Simulation summary

Formula & Space group & System & Functional & Remark & Defect formation enthalpy ΔHf [eV] \\
\hline
HfNbN2 & Pbcm & neutral Nb-on-Hf antisite, 32-atom cell, from the pure elements & PET-MAD-S 1.6 (machine-learned potential) & - & 1.21 \\
monoclinic ordered Mg₀.₇₅Zn₀.₂₅O & C2/m & neutral antisite zinc on the magnesium sublattice (site 2 of 3), 32-atom cell, from the pure elements & LDA & doubtful: it includes the strain energy of another functional's geometry & 2.75 \\